Simulation summary

When the reaction MoOCl4 → MoOCl3* + Cl* on clean Ru(0001) (slab cell with a surface area of 1.01 nm²) is calculated with optB88-vdW//r2SCAN+rVV10 (remark: not checked against measurements), the reaction energy (from the separated reactants to the adsorbed products) is -4.83 eV.
When the reaction [C6H6N]* + Ru(EtCp)2 → EtCp* + [C6H6N]Ru(EtCp) (Ru(EtCp)2 = bis(ethylcyclopentadienyl)ruthenium) at a full inhibitor layer of aniline (bound by aniline → C6H6N* + ½ H2; 4.3 per nm²), less one molecule per cell, on NiAl(110) (clean surface) (slab cell with a surface area of 0.92 nm²) is calculated with rev-vdW-DF2//r2SCAN+rVV10 (remark: not checked against measurements), the reaction energy (from the separated reactants to the separated products) is 2.68 eV.